Calculated properties

DFT-PBEsol predicts that a (110)-oriented film of CrRh4 (slab thickness ca. 13 Å, Miller indices {210} in the underlying cubic lattice, Cu substitution at the outermost Rh positions) has a density of states within about 0.2 eV of the Fermi level of 1.153 states/eV per atom, a spin polarisation near the Fermi level of 20.26 % and a largest spin moment on one atom of 2.149 μB. DFT (LDA) gives the point defect Ir_Ru in Al4CoNi2Ru (space group P4/mmm, no. 123) (on 1 of 4 sublattice sites) (remark: doubtful: it includes the strain energy of another functional's geometry) a substitution energy of -0.39 eV. SG4 gives the point defect I_Te (site 1 of 4) in Cd3STe2 (space group P1, no. 1) (on 1 of 8 sublattice sites) (remark: doubtful: it includes the strain energy of another functional's geometry) a substitution energy of 0.34 eV. DFT-PBEsol predicts that ordered In0.25Ga0.75As (space group Pm-3m, no. 221) has a volume of 19.8 Å³ per atom.